First-principles data

According to r²SCAN, Si substituting for Co at the coincidence interface of Si-terminated CoSi2(111) with Ru(0001) (most stable site, one antisite atom per 0.86 nm², matched at 7:13 surface cells, rotated by 5.2°, Ru strained by 2% and 2%) (remark: an idealized interface, with no sites tried inside the Ru) has a nearest-neighbor Si-Ru distance from the antisite atom of 2.57 Å, a nearest-neighbour Si-Si distance of the antisite atom of 2.60 Å, a Bader charge of the Si antisite of 0.12 e and a Voronoi volume at the Si antisite site of 14.7 Å^3.